compound & space group & system & method & remark & result \\
\hline
PtReS3Se & P3m1 & - & PBE & - & DOS near E$_F$ (about ±0.2 eV) 0.893 states/eV per atom \\
monoclinic Mg$_3$CdO$_4$ & Cm & - & LDA & - & calculated energy band gap 1.70 eV \\
RbGeI3 & P21/m & - & PBEsol & - & hole conductivity effective mass (directional harmonic mean) 0.740 m₀ \\
Pb2TiTaO6 & P4/mmm & +0.8% uniaxial strain along [110] & PBE & doubtful & maximum site-projected spin moment 0.351 Bohr magnetons \\